First-principles data

Q: What does HSE06 give for a neutral copper-on-germanium antisite defect (CuGe) in CuAlGe (No. 216) (24-atom cell, from the pure elements) (remark: doubtful: it includes the strain energy of another functional's geometry)?
A: The formation energy is 0.1 eV.